First-principles data

InAlN₂ (space group P3m1) | PBEsol | average volume per atom 12.9 Å^3/atom
Be2YN2Cl (space group P-6m2), +0.8% biaxial strain in the (0001) plane | PBE | average volume per atom 12.1 Å^3/atom